First-principles data

## Al:CdS in the wurtzite (P6₃mc) structure at [Al] = 5.5×10²⁰ cm⁻³, i.e. 2.78% of the Cd sites, without spin-orbit coupling, r2SCAN+rVV10 cell size and shape kept as before doping, periodically spaced neutral dopants
HSE06 on r2SCAN geometries results
remark: not checked against measurements
ratio of doped to pristine band group velocity at the Fermi level, with supercell folding corrected for: 1.01
unfolded spectral weight at the Fermi level: 98 %
Al character of the band at the Fermi surface: 1.1 %
band weight on replaced host atom (undoped, at FS): 1.3 %

## I-doped ZnSe (F-43m, 3.4×10²⁰ cm⁻³, 1.56% of Se sites substituted), periodically doped with neutral impurities, r2SCAN cell parameters from before doping, excluding SOC
LAK on r2SCAN geometries results
remark: not checked against measurements
ratio of doped to pristine band group velocity at the Fermi level, with supercell folding corrected for: 0.99
unfolded spectral weight at the Fermi level: 99 %
I character of the band at the Fermi surface: 0.7 %
band weight on replaced host atom (undoped, at FS): 0.9 %

## Al-doped GaAs (F-43m, 6.9×10²⁰ cm⁻³, 3.12% of Ga sites substituted), periodically doped with neutral impurities, r2SCAN cell parameters from before doping, excluding SOC
LAK on r2SCAN geometries results
remark: not checked against measurements
doped-to-undoped conduction band velocity ratio at the filling level for one electron per dopant, corrected for supercell band folding: 0.99
spectral weight of the unfolded conduction band at the hypothetical EF for n = N_dopant: 99 %
fraction of conduction-band weight on aluminum at the level one electron per dopant would fill to: 0.7 %
host CB weight on the substitution site before doping (at EF for one electron per dopant): 1.9 %

## α-Ga₂O₃ (R-3c) doped with Ce on 1.56% of the Ga sites (6.5×10²⁰ cm⁻³), periodically doped with neutral impurities, r2SCAN cell parameters from before doping, excluding SOC
DFT-r2SCAN results
remark: not checked against measurements; dopant states pin the Fermi level, so the carrier count is an estimate
band velocity relative to the undoped band's (corrected for the array's band folding, conduction band, at the level that 0.5 electrons per dopant would reach): 0.98
spectral weight kept by the unfolded band (conduction band, at the level that 0.5 electrons per dopant would reach): 95 %
share of the band on Ce (conduction band, at the level that 0.5 electrons per dopant would reach): 1.2 %
share of the band on the replaced atom before doping (conduction band, at the level that 0.5 electrons per dopant would reach): 0.9 %